DFT results

1. diffusion of the pair of substitutional Sb and a vacancy on Si sites along the (112)[1-10] symmetric tilt grain boundary in C11b MoSi2: r2SCAN (remark: not checked against measurements) migration barrier along [11̄0] 2.97 eV, migration barrier along [111̄] 4.20 eV, lowest-direction migration energy relative to bulk 2.00 eV, migration barrier in the easiest direction minus the bulk's, plus the segregation energy -1.16 eV
2. low-cristobalite SiO₂ (101) facet terminated by single silanols at 4.9/nm², surface O atom (bonded to H and Si, and to Zr of the adsorbate; 0.1 Å above the adsorbate-free surface's top heavy atom) beside the adsorbed product of the step O-Zr(NMe2)3* + H → O-Zr(NMe2)2(NMeCH2)* + H2 (earlier: Zr(NMe2)4 binds at O-H and loses NMe2 as HNMe2), coverage 0.61 per nm²: r²SCAN+rVV10 (remark: the product may have lower forms) internuclear distance of the oxygen-hydrogen bond 0.97 Å, internuclear distance of the oxygen-silicon bond 1.65 Å, substrate–adsorbate bond distance d(O–Zr) 2.53 Å
3. isolated Mn adatom on the bare ZrN(100) surface: rev-vdW-DF2 (remark: the same calculation in r2SCAN+rVV10 missed its lab check on barriers; the program warned about an electronic state) E_a for hopping along the fast-diffusion direction 0.596 eV
4. amorphous ternary oxide containing gallium and zinc in a mole ratio of 1 to 1, O atom (of a hydroxyl; neighbours Zn at 1.96 Å (which has 4 O), Zn at 2.04 Å (4 O), Zn at 2.12 Å (4 O); H at 0.979 Å; 0.98 Å from the defect) at interstitial H (charge +1; as a hydroxyl; nearest metals Zn at 2.4 Å, Zn at 2.4 Å, Zn at 2.6 Å, Ga at 2.7 Å and Zn at 2.7 Å): r²SCAN ΔSCF (remark: a learned potential made the glass; includes a lasting rearrangement of the glass; without the cell's charged background, about 0.2 eV higher per unit of positive charge) O 1s core-level shift (CLS) from the mean O binding energy in the pristine film 1.53 eV
5. elementary step MoO₂Br₂* → MoO₂Br* + Br* on O-covered Mo(321) with 10.8 preadsorbed O atoms per nm², 1.11 nm² cell: rev-vdW-DF2 (remark: the layer rearranges into a higher form than its reference, and a lower one may exist) stretched Mo-Br bond length in the TS geometry (bond breaking) 3.92 Å, imaginary frequency of the transition state (magnitude, rigid slab) 42 cm^-1, net QTAIM charge on the adsorbate in the transition state -1.91 e, ZPE correction to the forward barrier -0.01 eV
6. amorphous ternary oxide containing indium and gallium in a mole ratio of 2 to 1, O atom (bonded to 2 In and 2 Ga at 2.03 to 2.25 Å), defect-free, quenched sample 4: r²SCAN with semicore states (remark: such values missed their lab check; a learned potential made the glass; the sign means little, as η is near 1) nuclear quadrupole coupling constant C_Q of ¹⁷O 1.09 MHz
7. an O vacancy with added Cl near the interface of amorphous La2O3 on amorphous SiO2, 0.5 Å into the amorphous La2O3 from interface 1: r2SCAN (remark: one site in one model; shallow levels aren't counted; includes a wider rearrangement of the stack; its depth differs with its charge) stable defect charge at E_F − E_V = 0, with E_V that of a-La₂O₃ 1 e, stable defect charge for the Fermi level at the bottom of the conduction band of amorphous La₂O₃ -1 e
8. wurtzite AlN, substitutional scandium impurity at the aluminum site paired with a substitutional sulfur impurity at the nitrogen site, charge 0, spin 1/2, about Cs symmetry, nucleus: Al with 4 N at 1.85 to 1.95 Å, 2.81 Å from the atom with the most spin: DD-PBE0 on HSE06 geometries (remark: rough, as it's sensitive to the k-mesh; the isotropic part lacks core polarization) isotropic ²⁷Al HFCC 6.95 MHz, ²⁷Al anisotropic hyperfine constant b (A∥ = a + 2b) 0.59 MHz
9. 3C-SiC (#216), silicon self-interstitial, net spin 1 μB at charge +3 and 2 μB at charge +2: HSE06 (remark: the spin is unsure; the carrier changes its orbital on the way; depends on the cell's size; such barriers missed their lab check, and real ones can be far lower) activation barrier for capture of an electron at charge +3, Marcus model 0.28 eV
10. O-site C near the a-Al₂O₃/a-In₃GaZn₂O₈ interface, 0.3 Å into the amorphous Al2O3 from interface 1: TASK (remark: one site in one model; includes a wider rearrangement of the stack; the same calculation in HSE06 missed its lab check) trap energy E_T − E_V for the +4/-2 transition, with respect to the a-In₃GaZn₂O₈ valence band 1.87 eV
11. vacuum-separated HfO₂ (101) slab containing 6 cation planes and constructed from the non-centrosymmetric orthorhombic structure (space group Pca2_1), polar axis c, with 1 × (OH⁻ added on the positive face and H⁺ added on the negative face) per 36 Å² cell: r²SCAN+rVV10 (remark: not checked against measurements; the bare film is only metastable; sensitive to the arrangement of H) Δ(E_vac − E_VBM) relative to the bare film (bulk VBM, mean of the two faces) -0.41 eV
12. H_i point defect near the interface of a-ZrO₂ on a-Al₂O₃, 4.7 Å into the amorphous Al2O3 from interface 2, bonded to 1 O at charge +1, bonded to 2 Al at charge -1: HISS (remark: one site in one model; a metastable level in HSE06; the same calculation in HSE06 missed its lab check) trap energy E_T − E_V for the 0/-1 transition, with respect to the a-ZrO₂ valence band 2.76 eV
13. gas-phase ligand-exchange reaction TaH₂(CH₃O)₃ + BH₃ → TaH₃(CH₃O)₂ + BH₂OCH₃: ωB97X-D3(BJ) S(products) − S(reactants) at 298 K and 1 bar 20.7 J/(mol K), ZPE contribution to the enthalpy of reaction 4.7 kJ mol⁻¹
14. amorphous In-Ga-Zn oxide (In:Ga:Zn = 5:1:3), O atom (bonded to 3 In; 3.23 Å from the defect) at an O vacancy holding one H (charge +1; as H on metal; the missing O was bonded to 4 In; nearest metals In at 2.0 Å, In at 2.0 Å, In at 2.3 Å, In at 3.6 Å and In at 3.6 Å): r2SCAN (remark: not checked against measurements; a learned potential made the glass; without the cell's charged background, about 0.2 eV higher per unit of positive charge; with the core hole its sign may differ) initial-state ΔBE(O 1s) vs. the O mean in the defect-free film -0.36 eV, initial-state O 1s core-level binding energy shift relative to the same atom in the defect-free structure 0.03 eV
15. [Ge(C₂H₄O₂)(OH)₄]²⁻ dissolved in water, octahedral, singlet, ligand bound by 2 alcohol O; ligand, in any protonation state: ethylene glycol: B3LYP-D4/C-PCM with no outer waters shortest bond length from Ge to the ligand's alcohol O 1.932 Å, longest bond length from Ge to the ligand's alcohol O 1.944 Å, shortest Ge–OH bond length 1.904 Å, longest Ge–O(hydroxo) distance 1.926 Å
16. Si–Ge bond-breaking reaction in the etching of SiGe by aqueous OH⁻ with N(CH₃)₄⁺, modeled by the Si(GeH₃)₂(OH)-GeH₃ cluster, 3 further explicit waters, etchant at 1 mol/L, its parts already together, associative path: LC-ωPBE-D3(BJ)/SMD//B3LYP-D4 (remark: this method missed its lab check) Gibbs free energy of association of the separated reactants into the reactant complex at 25 °C -19.6 kJ mol⁻¹, G(TS1) − G(separated reactants) for Si–O formation at 25 °C 41.3 kJ mol⁻¹, ΔG for forming the first intermediate, an adduct, from the separate reactants at 25 °C 15.1 kJ mol⁻¹, G_rel of intermediate 2 after bond scission and attachment of a new group to the center (25 °C, reference: separated reactants) -11.1 kJ mol⁻¹, free energy of the third activated complex (H transfer) relative to the sum of the individual reactant free energies at 25 °C -1.7 kJ mol⁻¹, G(product complex) − G(separated reactants) at 25 °C -81.2 kJ mol⁻¹
17. a free-standing (101) film of 6 cation layers cut from tetragonal (P42/nmc) Hf0.5Zr0.5O2, indexed on a 3.6 × 3.6 × 5.2 Å cell, Hf and Zr in alternate planes, bare, doped with 2 Ga for Hf and 1 O vacancy per 45 Å² cell, dopants in the outermost cation layer: r²SCAN on r²SCAN+rVV10 geometries (remark: not checked against measurements; the doped film is only metastable) doping energy per Ga atom, β-Ga₂O₃ source and m-HfO₂ sink 0.173 eV per Ga, vacuum-level step change ΔΔE_vac (doped minus undoped, dopant side minus opposite side) 0.03 eV
18. non-crystalline In–Ga–Zn oxide with [In]:[Ga]:[Zn] = 2:1:3, O atom (bonded to 1 In, 1 Ga and 2 Zn; to 1 In, 1 Ga and 1 Zn without the defect; 2.58 Å from the defect) at interstitial H (charge -1; as a hydroxyl; nearest metals Zn at 2.4 Å, Ga at 2.5 Å, Ga at 2.5 Å, Ga at 2.6 Å and Zn at 3.3 Å): r2SCAN (remark: not checked against measurements; a learned potential made the glass; metals trap two of the electrons, and in HSE06 such forms are almost never as stable as charge +1; includes a lasting rearrangement of the glass; without the cell's charged background, about 0.2 eV higher per unit of positive charge; with the core hole its sign may differ) initial-state ΔBE(O 1s) vs. the O mean in the defect-free film -0.41 eV, initial-state O 1s core-level binding energy shift relative to the same atom in the defect-free structure -0.33 eV
19. bare α-Al₂O₃(0001) treated so that O is replaced by 2 Cl (5.1 per nm²), recoil ejection of AlCl2 from the surface, kick along the outward normal to the group AlCl2 as a whole, which has 2 Al-Cl bonds to the surface and whose Al lies 1.59 Å below the highest atom, 1.37 nm² cell at 0 K, one trajectory after a recoil of 4.294 eV: r²SCAN molecular dynamics (remark: may be off, as the trajectory didn't conserve energy well) AlCl₃ exit angle relative to the normal as it clears the surface 37 °, lateral center-of-mass kinetic energy of AlCl₃ upon detachment from the surface 0.11 eV, ro-vibrational KE of AlCl₃ upon detachment from the surface 1.15 eV, slab KE as the AlCl₃ fragment clears the surface 0.98 eV, maximum displacement magnitude among slab atoms when the AlCl₃ has just cleared the surface 1.00 Å
20. tetragonal MgZnSe₂ (#115), substitutional nitrogen impurity at the selenium site, an ordered alloy, with the pure elements as reservoirs: r²SCAN+rVV10 with HSE06 band edges (remark: not checked against measurements) formation energy ΔE_f with the Fermi level at the center of the bandgap 2.40 eV, ground-state defect charge for E_F − E_V = E_g/2 -1 e
21. low-density a-InGaZnO₄ model with ρ = 5.53 g·cm⁻³, O atom (neighbours Ga at 1.82 Å (which has 4 O), In at 2.13 Å (3 O), In at 2.20 Å (6 O); 2.95 Å from the defect) at an O vacancy with one H 2.7 Å away (charge -1; as H on metal; the missing O was bonded to 2 In and 1 Zn; the metals nearest to the vacant site are Zn at 1.7 Å, In at 1.7 Å, In at 2.3 Å, Zn at 3.2 Å and In at 3.3 Å): LAK ΔSCF on r²SCAN geometries (remark: not checked against measurements; a learned potential made the glass; metals trap two of the electrons, and in HSE06 such forms are almost never as stable as charge +1; without the cell's charged background, about 0.2 eV higher per unit of positive charge) O 1s core-level shift (CLS) from the mean O binding energy in the pristine film -0.32 eV
22. initially bare tetragonal SrTiO3(001), TiO2-ended, after replacing 7.4 O per nm² by S, reaction O(surface) + H2S(g) → S(surface) + H2O(g), 1.21 nm² cell: r²SCAN+rVV10 (remark: not checked against measurements; a rebuilt layer, which a real surface needn't reach) integral reaction energy at this coverage, averaged from zero coverage 0.16 eV, average ΔE of reaction over the coverage range from 5.0 per nm² to the present coverage 0.46 eV
23. amorphous Al₂O₃ layer on a bixbyite-structured In₂O₃(001) substrate, added Hf atom (bonded to 6 O at 2.04 to 2.22 Å; 3.7 Å into the bixbyite In2O3 from the interface) at Hf on In's site with added H (charge +2; 3.6 Å into the bixbyite In2O3 from the interface) in a stack: r²SCAN ΔSCF on HSE06 geometries (remark: atoms' shifts narrowly missed their lab check; one small model of the interface) difference of the Hf 4f binding energy from that of gaseous HfF4 (the solid's counted from the valence band maximum of bixbyite In2O3, and the gas's from the vacuum level) -10.20 eV
24. non-crystalline In–Ga–Zn oxide with [In]:[Ga]:[Zn] = 1:3:6, Zn atom (neighbours O at 1.92, 2.09 and 2.15 Å; H at 1.62 Å; nearest metal Ga at 2.85 Å; 1.62 Å from the defect) at an O vacancy holding one H (charge -1; as H on metal; the missing O was bonded to 3 In and 1 Zn; nearest metals In at 2.1 Å, Zn at 2.3 Å, In at 2.4 Å, In at 2.4 Å and In at 3.1 Å): r2SCAN (remark: not checked against measurements; a learned potential made the glass; it may ionize in a larger cell; metals trap two of the electrons, and in HSE06 such forms are almost never as stable as charge +1; without the cell's charged background, about 0.2 eV higher per unit of positive charge; with the core hole its sign may differ) initial-state ΔBE(Zn 1s) vs. the Zn mean in the defect-free film 0.69 eV, initial-state Zn 1s core-level binding energy shift relative to the same atom in the defect-free structure 0.48 eV